First-principles data

compound; system; theory; result
gaseous Co(C15H23Si2)2 (C15H23Si2 has SMILES C[Si](C)(C)c1cc([Si](C)(C)C)[c-]2ccccc12); from the P21/c crystal, 4 f.u. per primitive cell; r2SCAN on an unrelaxed geometry taken from a crystal; "energy of the S = 3/2 state relative to the S = 1/2 state 79 kJ/mol; energy of the S = 5/2 state relative to the S = 1/2 state 389 kJ/mol"
gaseous Cu(C10H12NO)2 (C10H12NO has SMILES CC(C)N=c1cccccc1[O-]); from the crystal with space group P41212, Z = 4 per primitive cell; r2SCAN on an unrelaxed geometry taken from a crystal; energy of the S = 3/2 state relative to the S = 1/2 state 202 kJ/mol